DFT results

| compound | symmetry | method | ΔH_f [eV/atom] |
|---|---|---|---|
| ZrNi2Hg3 | P6/mmm | DFT-r2SCAN | 0.26 |